hexagonal RhSe [P63/mmc] by r2SCAN → bulk modulus K 151 GPa
orthorhombic Cs2CrCl4 [Cmce] by r2SCAN+rVV10 → atomic volume 30.9 A^3/atom
SrCoGeO4 [Cc] by r2SCAN+U → atomic volume 14.4 A^3/atom
Na2CaCl4 [Imma] by r2SCAN → magnetization M 0.00 μ_B/atom
monoclinic Mg2H3(BH4) [C2] by HSE06 → E_f -0.19 eV per atom
tetragonal Ni2MnF6 [P42/mnm], double counting: following, kelvin: 600 by PBEsol+DMFT at 600 K → smaller of the magnetic-ion shares of the valence and conduction band edge states in DMFT, taken as 0 when no gap exists or a wide band sets it 0.0 %
orthorhombic NaFeSe2 [Pmc21] by r2SCAN → maximum atomic magnetic moment μ_max 3.48 Bohr magnetons, spontaneous magnetization 0.00 T, energy advantage of parallel spin alignment over the best alternative arrangement -434.7 meV per magnetic atom
cubic IrPb2 [Fm-3m] by r2SCAN → theoretical electronic band gap 0.00 eV
monoclinic NbBr4 [C2/m] by r2SCAN+rVV10 → magnetization M 0.00 μ_B/atom
tetragonal (S4N4)(SF2)4 [I-4] by r2SCAN+D4 → E_f -0.44 eV per atom
orthorhombic Ag5CrCl8 [Cmmm] by r2SCAN+U → theoretical electronic band gap 1.36 eV
monoclinic LiFeSi2O6 [C2/c] by HSE06 → E_f -2.54 eV per atom
orthorhombic KCuMn3Se4 [Cmme] by r2SCAN → theoretical minimum direct band gap 1.35 eV
VO(OH) [Pnma] by r2SCAN+U → ρ_calc 3.96 g/cc, energy relative to competing phases -13 meV atom⁻¹ [experimental value: density = 4 g/cm³ (montroseite)]
Al2IrO6 [P-31m] by r2SCAN → ρ_calc 6.85 g/cc, cohesive energy (E_coh) 5.56 eV per atom, density of states at the Fermi level 0.11 per eV per atom
chalcopyrite CdSiSb2 by r2SCAN+rVV10 → E_f 0.04 eV per atom
cubic Cu3PaS4 [P-43m] by HSE06 → theoretical minimum direct band gap 1.56 eV
K2Cd3As4 [Ibam] by r2SCAN+rVV10 → magnetization M 0.00 μ_B/atom
tetragonal V4BeSiSb2 [I4/mcm] by r2SCAN → maximum atomic magnetic moment μ_max 1.75 Bohr magnetons, spontaneous magnetization 0.00 T, magnitude of the spin polarisation of the Fermi-level density of states 0.0 %, energy advantage of parallel spin alignment over the best alternative arrangement -118 meV per magnetic atom
rhombohedral Rb2Sn2O3 [R-3m] by r2SCAN → ion-clamped dielectric constant (r²SCAN) 4.55
MnHfTa2O6 [Imm2] by r2SCAN+U → ρ_calc 9.59 g/cc, energy relative to competing phases 28 meV atom⁻¹
Na4Tl9Bi3 [Pm-3m] by r2SCAN → magnetization M 0.00 μ_B/atom
rhombohedral Li3SCl [R-3m] by r2SCAN → E_f -1.71 eV per atom
rhombohedral PmSmN2 [R-3m], compare: mixture by RPBE (remark: 4f levels left out) → V_RPBE 16.86 A^3/atom, ΔE_f (RPBE) -1.272 eV per atom